[DFT (r2SCAN)] Ba2CuO3 (Immm, #71), at 600 K: frequency below which heat is carried (50%) = 57 cm-1, frequency below which heat is carried (90%) = 215 cm-1
[DFT (r2SCAN)] BiGa2S4 (P4/nnc, #126), at 300 K: frequency below which heat is carried (50%) = 33 cm-1, frequency below which heat is carried (90%) = 105 cm-1
[DFT (r2SCAN)] KZn4AsP2 (R-3m), at 300 K: frequency below which heat is carried (50%) = 57 cm-1, frequency below which heat is carried (90%) = 140 cm-1
[r²SCAN+U] UVO5 (Pbcm), at 300 K: frequency below which heat is carried (50%) = 74 cm-1, frequency below which heat is carried (90%) = 210 cm-1
[r²SCAN+U] Ni2FePdO6 (R3, #146), at 300 K: frequency below which heat is carried (50%) = 82 cm-1, frequency below which heat is carried (90%) = 181 cm-1
[DFT (r2SCAN)] LaAu3Sc4O12 (Im-3, #204), at 600 K: frequency below which heat is carried (50%) = 63 cm-1, frequency below which heat is carried (90%) = 200 cm-1
[DFT (r2SCAN)] pyroxene CaZnGe2O6, at 300 K: frequency below which heat is carried (50%) = 63 cm-1, frequency below which heat is carried (90%) = 207 cm-1
[DFT (r2SCAN)] CsAlO2 (caesium aluminate) (Fd-3m, #227), at 300 K: frequency below which heat is carried (50%) = 177 cm-1, frequency below which heat is carried (90%) = 415 cm-1
[DFT (r2SCAN)] Sr2WN3 (P-1, #2), at 600 K: frequency below which heat is carried (50%) = 52 cm-1, frequency below which heat is carried (90%) = 164 cm-1
[r²SCAN+rVV10] Ga3AsSe3 (Cm, #8), at 600 K: frequency below which heat is carried (50%) = 46 cm-1, frequency below which heat is carried (90%) = 95 cm-1
[DFT (r2SCAN)] CaHf(AsO4)2 (I-4m2, #119), at 600 K: frequency below which heat is carried (50%) = 73 cm-1, frequency below which heat is carried (90%) = 223 cm-1
[r²SCAN+U] Sr2CoRhO6 (C2/m, #12), at 300 K: frequency below which heat is carried (50%) = 88 cm-1, frequency below which heat is carried (90%) = 319 cm-1